Computed values

| Crystal | Symmetry | Theory | Remark | Energy of mixing from SnGe2Te3 and SnGe2S3 in the P21/m structure [meV/atom] |
|---|---|---|---|---|
| Sn2Ge4Te3S3 | Pm | PBEsol | - | 16.11 |
| Sn₂Ge₄TeS₅ | Pm, No. 6 | r²SCAN | doubtful: it includes the strain energy of another functional's geometry | 23.14 |